Calculated properties

Calculations on face-centered cubic tantalum with r²SCAN yield an electronic density of states near the Fermi level (within about 0.2 eV) of 1.099 states/eV per atom and a mean carrier speed at the Fermi energy of 5.868 10⁵ m/s. With r²SCAN, we obtain for Zn₄As₂Se (P6̄m2, #187) an electronic density of states near the Fermi level (within about 0.2 eV) of 0.047 states/eV per atom. Calculations on PtNiAuZn (F-43m) with GGA-PBE (remark: doubtful) yield an electronic density of states near the Fermi level (within about 0.2 eV) of 0.598 states/eV per atom. Calculations on InAlBi2 (Amm2) with GGA-PBE yield an electronic density of states near the Fermi level (within about 0.2 eV) of 0.387 states/eV per atom and a mean carrier speed at the Fermi energy of 8.834 10⁵ m/s. With GGA-PBE, we obtain for Pb2Bi (P63/mmc) (remark: doubtful) an electronic density of states near the Fermi level (within about 0.2 eV) of 0.538 states/eV per atom. Calculations on CoPd₂Pt (Cm, #8) (cell parameters taken from CoPd₂Ni) with revPBE yield an electronic density of states near the Fermi level (within about 0.2 eV) of 1.013 states/eV per atom, a mean carrier speed at the Fermi energy of 3.161 10⁵ m/s, a spin polarization around the Fermi energy of -53.28 % and a highest spin magnetic moment among all atomic sites of 2.044 μ_B. With GGA-PBEsol, we obtain for MnPtPd₂Ni₄ (P4mm, #99) an electronic density of states near the Fermi level (within about 0.2 eV) of 1.458 states/eV per atom, a spin polarization around the Fermi energy of -29.98 % and a highest spin magnetic moment among all atomic sites of 3.300 μ_B. With GGA-PBEsol, we obtain for Mo₂CuAl₅ (P4/mmm, #123) an electronic density of states near the Fermi level (within about 0.2 eV) of 0.136 states/eV per atom. Calculations on La₃In (P6₃/mmc, #194) ((101̄0) plane strained biaxially by -3.6%, remaining dimensions unchanged) with GGA-PBEsol yield an electronic density of states near the Fermi level (within about 0.2 eV) of 1.202 states/eV per atom and a mean in-plane stress (negative in compression) of -4.184 GPa. Calculations on TaPbS₃Te (P3m1, #156) (at a pressure of 0.5 GPa) with GGA-PBEsol yield an electronic density of states near the Fermi level (within about 0.2 eV) of 0.563 states/eV per atom. Calculations on Au₃Cu (Pm3̄m, #221) (+1.5% isotropic strain within the (001) plane) with GGA-PBEsol yield an electronic density of states near the Fermi level (within about 0.2 eV) of 0.262 states/eV per atom and a mean carrier speed at the Fermi energy of 8.990 10⁵ m/s. With r²SCAN+rVV10, we obtain for LiSc2Ga2 (P4/mbm) (-2.4% biaxial strain in the (100) plane) an electronic density of states near the Fermi level (within about 0.2 eV) of 0.710 states/eV per atom.